At the HSE06 level, the (010) surface plane of Rb2HOCl [P21/m, monoclinic] (6.6 Å film) shows a computed smallest direct gap of 4.210 eV. According to PBEsol, Au2Ag12In5 [C2/m] has a formation energy of -0.02 eV/atom.